Computed values

LDA (VASP, on a learned potential's structure) run on Σ5(100) twist grain boundary in Cu (structure 2) with a vacancy at the compressed site finished: segregation energy per defect = -0.219 eV, boundary energy = 1.78 J/m²